Calculated properties

DFT-PBEsol predicts that monoclinic Ni2MnPt6Fe3 (C2/m, #12) (remark: not the ground state) has a mixing energy relative to FePt2Ni and FePt2Mn in the P4/mmm structure of 5.147 meV/atom, a Poisson's ratio (Hill) of 0.307, a longitudinal sound velocity v_l (polycrystalline) of 4.794 km/s, a S-wave velocity of the polycrystalline material of 2.530 km/s and an elastic Debye temperature θ_D of 354.8 K.